{"formula": "reactant-complex minimum on the gas-phase potential energy surface for the oxidative addition Ru(CH2CHCH2)2 + CH3OH → RuH(CH2CHCH2)2(CH3O)", "case": "2S+1 = 1", "xc": "PBE0-D3(BJ)//ωB97X-D3(BJ)", "remark": "not checked against measurements", "enthalpy at 298 K relative to the separated reactants [kJ/mol]": -61.1}
{"formula": "diamond cubic Si", "sg": "Fd-3m, No. 227", "case": "complex of Te on a lattice site and Se on a lattice site, charge 0, atom: Si with 3 Si at 2.33 to 2.34 Å and 1 Te at 2.57 Å, 2.6 Å from the defect", "xc": "PBEsol ΔSCF on r²SCAN geometries", "remark": "such values missed their lab check; one k-point can split like atoms by about 0.3 eV; the frozen core may make Si's shifts 10 to 20% too large; less sure, as charge may have moved towards the hole", "core-level Si 2p binding-energy shift (relative to the perfect crystal) [eV]": 0.32}
{"formula": "amorphous InGaZnO4 of low density (4.75 g/cm³)", "case": "H atom (neighbours In at 1.90 Å (which has 5 O), In at 1.97 Å (3 O); nearest O at 2.65 and 2.88 Å) at an O vacancy holding one H (charge 0; as H on metal; the missing O was bonded to 2 In and 1 Zn; nearest metals In at 1.6 Å, Zn at 2.4 Å, In at 2.4 Å, Ga at 3.0 Å and In at 3.7 Å)", "xc": "r²SCAN", "remark": "a learned potential made the glass; it may ionize in a larger cell; this form is never the stable one in HSE06", "net s spin on the atom (in its PAW sphere) [electrons]": 0.048}
{"formula": "gas-phase protonolysis WO2Cl2 + (CH3)3CNH2 → WO2((CH3)3CNH)Cl + HCl", "xc": "transition-state theory with Eckart tunneling on ωB97M-V//ωB97X-D3(BJ)", "remark": "this method missed its lab check on rates", "log10 of the reaction probability per collision (100 °C, high-pressure limit)": -10.9, "log10 of the reaction probability per collision (200 °C, high-pressure limit)": -9.9, "log10 of the reaction probability per collision (300 °C, high-pressure limit)": -9.3, "log10 of the reaction probability per collision (400 °C, high-pressure limit)": -8.8}
{"formula": "4H-SiC", "case": "complex of interstitial C and a P-for-Si substitution, most favourable atomic arrangement for each defect charge", "xc": "HSE", "remark": "not checked against measurements", "relaxation volume (charge -1, Fermi level at the valence band top) [Å³]": 10.1, "relaxation volume (charge -1, Fermi level at the conduction band bottom) [Å³]": 9.7, "slope of the formation energy with tensile biaxial strain in the (001) plane (charge -1, Fermi level at the valence band top) [meV/%]": -340, "slope of the formation energy with tensile strain under uniaxial stress along [100] (charge -1, Fermi level at the valence band top, minimum over orientations) [meV/%]": -234, "slope of the formation energy with tensile strain under uniaxial stress along [100] (charge -1, Fermi level at the valence band top, maximum over orientations) [meV/%]": 64}
{"formula": "clean Co(0001)", "case": "surface Co atom (bonded to 9 Co, and to Ta of the adsorbate; 0.2 Å below the adsorbate-free surface's top heavy atom) beside the adsorbed product of the step TaCl5 → TaCl4* + Cl*, surface coverage 1.19 nm⁻²", "xc": "r²SCAN ΔSCF on r²SCAN+rVV10 geometries", "remark": "its lab check passed, but had no case like this; its calibration, in a metal, may not carry over; the product may have lower forms; about the mean of a spin-split line", "core-level Co 2p3/2 binding energy (from the Fermi level, calibrated to one measured line) [eV]": 778.71}
{"formula": "the reaction NH3* + O* → NH2* + OH* on Si-terminated HfSi(210) (axes b < c < a)", "xc": "harmonic transition-state theory on RPBE//rev-vdW-DF2", "log10 of the forward rate constant in s⁻¹ (200 °C, per site at unit coverages)": -1.9, "log10 of the forward rate constant in s⁻¹ (300 °C, per site at unit coverages)": 0.5, "log10 of the forward rate constant in s⁻¹ (400 °C, per site at unit coverages)": 2.2, "log10 of the backward rate constant in s⁻¹ (300 °C, per site at unit coverages)": 8.0}
{"formula": "(0001)-oriented α-Al2O3 with a hydroxylated surface (15.3 bridging OH sites/nm²)", "case": "band of the bend of OH bonded to two Al (mixed with the symmetric N-C stretch of CH3 bonded to N; rock of CH3 bonded to N; the higher in wavenumber of 2 such; one mode per cell) at the reacting site after the step O-H* + SiMe2(NMe2)2 → O-SiMe2(NMe2)* + HNMe2, lateral cell size 1.4 nm²", "xc": "GGA-PBEsol", "remark": "not checked against measurements; the product may have lower forms; rough, from few k-points", "infrared intensity (per cell, summed over both in-plane directions) [km/mol]": 86}
{"formula": "single Ti adatom on the Ir(100) surface", "xc": "GGA-PBEsol", "remark": "the same calculation in r2SCAN+rVV10 missed its lab check on barriers", "hopping diffusion barrier in the easiest direction [eV]": 1.007, "barrier for exchange with a surface atom [eV]": 1.725}
{"formula": "adsorbate-free MgO(100)", "case": "ordered monolayer of the thiol C12H26S (R-SH → RS* + H*, R = dodecyl, H* on a surface anion), grafting density 3.79 molecules/nm², 1 per simulation cell", "xc": "optB88-vdW on rev-vdW-DF2 geometries", "remark": "not checked against measurements; protons moved, so the layer isn't quite the equation's product", "reaction energy per molecule (from the uncoated surface and the gas, negative if favourable) [eV]": -1.89}
{"formula": "amorphous Ga-Zn oxide (Ga:Zn = 1:5)", "case": "O atom (bonded to 4 Zn; to 5 Zn without the defect; 3.94 Å from the defect) at interstitial H (charge -1; as a hydroxyl; nearest metals Zn at 2.4 Å, Zn at 2.5 Å, Zn at 2.5 Å, Zn at 2.8 Å and Zn at 3.1 Å)", "xc": "r²SCAN", "remark": "such values missed their lab check; a learned potential made the glass; it may ionize in a larger cell; metals trap two of the electrons, and in HSE06 such forms are almost never as stable as charge +1; the sign means little, as η is near 1", "quadrupole coupling C_Q of ¹⁷O [MHz]": 3.48, "field-gradient asymmetry η": 0.94}
{"formula": "the reaction HCHO* → HCO* + H* on Mo(110) precovered with 6.2 Br per nm²", "case": "1.12 nm² cell", "xc": "harmonic transition-state theory on RPBE//rev-vdW-DF2", "remark": "any barrier to entering the layer is left out", "log10 of the reaction probability per collision from the gas (300 °C, if the layer doesn't block it)": -0.4}